Calculated properties

[DFT-r2SCAN] CsRbNa2Cd2O4 (C2, monoclinic): d_min(Cd–first shell) = 2.209 Å, distance from Cd to its farthest first-shell neighbor = 2.255 Å
[DFT-r2SCAN] Pb3CdSeTe3 (Cm, monoclinic): d_min(Cd–first shell) = 2.777 Å, distance from Cd to its farthest first-shell neighbor = 3.783 Å